Task: estimate the DFT-r2SCAN result for CaMnO2 [P4/mmm, #123] (remark: not the ground state).
Answer: density of states within about 0.2 eV of the Fermi level 0.186 states/eV per atom, mean Fermi velocity 5.357 10⁵ m/s, spin polarisation near the Fermi level 12.91 % and largest spin moment on one atom 3.519 μB